## YZr2Fe (space group Immm)
r²SCAN results
mean Bader charge (Y): 1.32 e
mean Bader charge (Zr): 0.26 e
mean Bader charge (Fe): -1.84 e

## CoH6K2O6 (space group No. 148)
HSE results
calculated band gap: 3.50 eV

## Ca-Ni-Al-Sn compound Ca2NiAl4Sn2 (space group No. 139)
r²SCAN results
formation energy: -0.50 eV per atom

## Nb-Pd-Au compound NbPdAu2 (space group No. 123)
r²SCAN results
volume: 16.7 Å³ per atom

## Y-Ag-Zn compound YAg2Zn3 (space group No. 191)
r²SCAN results
wavelength (dip in reflectance): 470 nm
reflectance (dip in reflectance): 40 %

## La5YAg6 (space group Cmmm)
r²SCAN results
field gradient Vzz (Y): 0.65 ×10²¹ V/m²
field gradient's asymmetry (Y): 0.90

## gallium aluminum antimonide GaAlSb2 (space group No. 160)
r2SCAN with spin–orbit coupling results
valence split off energy: 0.68 eV
valence spin splitting: 0.00 meV
conduction spin splitting: 7 meV
conduction spin splitting coefficient α: 0.80 eV Å

## CaLaCuAu (space group F-43m)
r²SCAN results
electrons per atom (filled shells, Au 5d): 9.6
band centre from the Fermi level (filled shells, Au 5d): -4.92 eV

## vanadium oxide V4O9 (space group No. 62)
r2SCAN+U results
elastic constant (C44): 70.8 GPa
elastic constant (C55): 39.3 GPa
elastic constant (C66): 41.0 GPa

## CoGeHYb (space group No. 129)
r²SCAN results
magnetisation: 0.066 T
spin polarisation at Fermi level: -78 %

## La4Cu5Sb8 (space group P4mm)
r²SCAN results
plasma frequency: 4.42 eV
rms Fermi velocity: 10.5 ×10⁵ m/s
resistivity times mean free path: 29.4 ×10⁻¹⁶ Ω m²
lowest plasma frequency: 0.48 eV
highest plasma frequency: 5.41 eV
resistivity times mean free path along best axis: 19.8 ×10⁻¹⁶ Ω m²

## calcium silver tantalum oxide Ca2Ag3TaO6 (space group No. 12)
r²SCAN results
elastic constant (C46): -1.9 GPa

## lanthanum cobalt aluminum sulfide La3CoAlS7 (space group No. 173)
r²SCAN results
density: 4.41 g/cm³

## rubidium mercury fluoride Rb4Hg3F10 (space group No. 139)
r²SCAN results
distance to the next valence band: 0.00 eV

## Ba4GaON3 (space group Pbca)
r²SCAN results
formation energy: -1.11 eV per atom

## silver gold indium oxide Ag3AuIn3O8 (space group No. 2)
r²SCAN results
gap slope with pressure: 13.7 meV/GPa
calculated gap slope with log volume: -1.20 eV
log moment slope with log volume: -0.10
hydrostatic bulk modulus: 87.1 GPa